Calculated properties

bare NiSi(010), in the setting Pnma, whose b is the shortest axis, surface Ni atom (bonded to 4 Si, and to I of the adsorbate; level with the adsorbate-free surface's top heavy atom; one of 4 alike) beside reacted SiI4 (split into I2Si (on Ni and Si) and 2 × I (on Ni and Si)), coverage 0.89 per nm² / RPBE ΔSCF on r2SCAN+rVV10 geometries (remark: its lab check passed, but had no case like this; the thin slab distorts; the surface is metastable, as it has a lower form; other products may be lower) / core-level Ni 2p3/2 binding-energy shift (relative to the substrate's own line) -0.85 eV